Calculated properties

The fluorine-vacancy pair (F<sub>O</sub>–V<sub>O</sub>) in monoclinic HfO<sub>2</sub> in No. 14 (3-fold Hf-coordinated O site (mean distance 2.08 Å) and 3-fold Hf-coordinated O site (mean distance 2.08 Å), total magnetic moment 0 μB for q = +3 and 1 μB for q = +2) was studied in HISS + one-dimensional multiphonon theory with HSE06 coupling (remark: the pair isn't bound at some charges; from an extrapolated curve; other routes probably dominate; such values missed their lab check badly, and real capture can be far faster), where its direct multiphonon capture cross-section at 300 K (electron capture at charge +3) equals 6.3e-17 cm².
Silicon-site platinum (Pt<sub>Si</sub>) in 4H-SiC in No. 186 (Si_h site, net magnetic moment 2 μB when the charge is 0 and 3 μB when it is -1) was studied in HSE06 + one-dimensional multiphonon theory (remark: the spin is unsure; other routes probably dominate; such values missed their lab check badly, and real capture can be far faster), where its direct multiphonon capture cross-section at 300 K (electron capture at charge 0) equals 1.2e-20 cm², its direct multiphonon capture cross-section at 150 K (electron capture at charge 0) equals 8.2e-21 cm², its direct multiphonon capture cross-section at 450 K (electron capture at charge 0) equals 2.7e-20 cm², its direct multiphonon capture coefficient at 300 K (electron capture at charge 0) equals 2.3e-13 cm³/s and its activation energy of the capture cross-section near 300 K (electron capture at charge 0) equals 0.04 eV.
Within DD-r²SCAN + one-dimensional multiphonon theory with HSE06 coupling, the vacancy-hydrogen pair (V<sub>Zn</sub>–H<sub>i</sub>) in monoclinic InGaZnO<sub>4</sub> in No. 10 (no cation disorder, net spin moment per supercell 1 μB in charge state +2 and 0 μB in charge state +1) (remark: the carrier changes its orbital on the way; other routes probably dominate; depends on where the coupling is taken; such values missed their lab check badly, and real capture can be far faster) is found to have a direct multiphonon capture cross-section at 300 K (electron capture at charge +2) of 7.5e-22 cm².
Nb on Ga's site in wurtzite GaN in P63mc (net spin 0 μB at charge +2 and 1 μB at charge +1) was studied in DD-r²SCAN + one-dimensional multiphonon theory with HSE06 coupling (remark: from an extrapolated curve; other routes probably dominate; such values missed their lab check badly, and real capture can be far faster), where its direct multiphonon capture cross-section at 300 K (electron capture at charge +2) equals 7.4e-18 cm².
Silicon-site rhenium (Re<sub>Si</sub>) in beta-Si<sub>3</sub>N<sub>4</sub> (net spin moment: 0 μB for charge -3, 1 μB for charge -4) was studied in HSE06 + one-dimensional multiphonon theory (remark: one charge is never the lowest (negative U); an unsure charge correction; the repulsion is overstated; such values missed their lab check badly, and real capture can be far faster), where its direct multiphonon capture cross-section at 300 K (electron capture at charge -3) equals 1.3e-23 cm², its direct multiphonon capture cross-section at 450 K (electron capture at charge -3) equals 2e-22 cm², its direct multiphonon capture coefficient at 300 K (electron capture at charge -3) equals 1.8e-16 cm³/s and its activation energy of the capture cross-section near 300 K (electron capture at charge -3) equals 0.19 eV.